formula  case  functional  remark  shortest bond length between an C atom of the adsorbate and an Ta atom of the surface [Å]
dicobalt hexacarbonyl tert-butylacetylene adsorbed on bare cubic TaN(100), distorted  not dissociated, surface concentration 0.65E14 cm-2  vdW-DF2  partly dissociated, with a bond stretched by over 18%; the thin slab distorts; the surface is metastable, as it has a lower form  2.27